compound	symmetry	system	method	remark	result
GaAs	F-43m	interstitial Li at the Ga core of the 90° Shockley partial, Burgers vector 1/6⟨112⟩, line along ⟨110⟩, glide plane (111), core structure: glide set, with the double-period reconstruction, one defect per 16.0 Å of line	r²SCAN	-	shortest interatomic distance to Li at the core in charge state +1 2.63 Å; Löwdin atomic charge of Li at the dislocation core (defect charge state +1) 0.77 e; distance from the dislocation core center to the most stable site, q = +1 1.6 Å; excess Voronoi volume of its most stable site in the clean dislocation core, for charge state +1 2.9 %
cubic In1 P1	F-43m	lithium interstitial at the In-core 30-degree Shockley partial, Burgers vector 1/6⟨112⟩, line along ⟨110⟩, glide plane (111), core structure: glide set, with its core atoms paired along the line, one defect per 16.7 Å of line	r²SCAN	-	d_min(Li–X) in bulk, X = any neighboring atom, charge state +1 2.54 Å; Löwdin partial charge of Li in the bulk for the +1 charge state 0.75 e
cubic Ga1 P1	F-43m	lithium interstitial at the Ga-core 30-degree Shockley partial, Burgers vector 1/6⟨112⟩, line along ⟨110⟩, glide plane (111), core structure: glide set, with its core atoms paired along the line, one defect per 15.4 Å of line	r²SCAN	-	shortest interatomic distance to Li at the core in charge state +1 2.70 Å; Löwdin atomic charge of Li at the dislocation core (defect charge state +1) 0.78 e; distance from the dislocation core center to the most stable site, q = +1 1.0 Å; excess Voronoi volume of its most stable site in the clean dislocation core, for charge state +1 3.1 %
cubic S1 Zn1	F-43m	Li_Zn at the S core of the 30° Shockley partial dislocation, Burgers vector 1/6⟨112⟩, line along ⟨110⟩, glide plane (111), core structure: glide set, unreconstructed, one defect per 15.2 Å of line	r²SCAN	-	d_min(Li–X) in bulk, X = any neighboring atom, charge state -1 2.36 Å; Löwdin partial charge of Li in the bulk for the -1 charge state 0.61 e
hexagonal Al1 N1	P6_3mc	Li_i at the core of the mixed threading dislocation with b = 1/3⟨11-23⟩, b = 1/3⟨11-23⟩, line direction [0001], slip plane (1-100), lowest-energy core found, one defect every 10.0 Å along the line	r²SCAN	-	shortest interatomic distance to Li at the core in charge state 0 1.87 Å; Löwdin atomic charge of Li at the dislocation core (defect charge state 0) 0.80 e; m_Hirshfeld(Li) at the dislocation core, q = 0 0.02 μB; distance from the dislocation core center to the most stable site, q = 0 4.0 Å; excess Voronoi volume of its most stable site in the clean dislocation core, for charge state 0 9.1 %
added Li atom in a-HfAl2O5	-	total cell charge +1, mean over cells of the lowest-energy site	r²SCAN	this method missed its lab check; a learned potential made the glass	nearest-neighbor distance of Li 1.86 Å